At the B3LYP level, CaGe3Se4 (space group Cm) shows a formation enthalpy of -0.73 eV per atom.
According to DFT-r2SCAN, Cs2NaGaOS2 (space group P21/c) has a formation enthalpy of -1.48 eV per atom.